First-principles data

compound, symmetry, functional, r2SCAN-calculated gap including spin-orbit effects [eV]
Cd2PtBr8, C2/m, r2SCAN+SOC, 1.59
tetragonal YBi2O4F, No. 123, r2SCAN+SOC, 1.58
Fr2NaLuI6, Fm-3m, r2SCAN+SOC, 3.59
hexagonal LiRaAs, No. 194, r2SCAN+SOC, 1.04